Calculated properties

Crystal  Space group  System  Theory  Result
P1 Pt1 Ru1  #62  -  r²SCAN  computed band gap 0.0 eV
luzonite Ga0.75Al0.25As  #215  -  r²SCAN+rVV10  net magnetic moment 0.0 μB per atom
I1 Y5  #164  -  r²SCAN  net magnetic moment 0.2 μB per atom
Br1 P1 Sr2  #166  -  HSE06  computed band gap 2.2 eV
Au2 Nb3  #139  -  r²SCAN+rVV10  net magnetic moment 0.0 μB per atom
TiP-type HfAs  -  (10-11) slab  r²SCAN  surface energy 1.4 J/m²
Cs3MgBrCl4  I4/mcm  gap: HSE06, wavelength: 589, thickness: 500  r²SCAN+rVV10 with independent particles and HSE06's gap, at 589 nm  refractive index at 589 nm, if that lies below the direct gap 1.66; birefringence at 589 nm, if that lies below the direct gap 0.004
Si: silicon with 1 F, 1 Sb and 1 Si added, structure 8db295  -  -  Ours   (PBEsol)  energy from the start -0.60 eV